At the HSE03 level, a free-standing 2D crystal of In₂SeS (biaxial strain ε_∥ = +1%) shows a theoretical minimum direct energy gap of 2.080 eV.

According to PBE+D4+U, ZnO (F-43m) has a m_e* of 0.20 m_0. As measured, ZnO (wurtzite, P63mc) has an electron mass of 0.23 m_e (band mass, high-frequency limit, cyclotron resonance).

According to DFT (PBEsol), Hg2Mg3S4Se (R3m) (+1% biaxial strain in the (0001) plane) has an E_strained − E_unstrained of 1.249 meV/atom and a mean in-plane stress (negative in compression) of 0.852 GPa.

At the DFT (PBE) level, HfMoN2 (P3m1) shows an atomic volume of 11.0 Å³ per atom.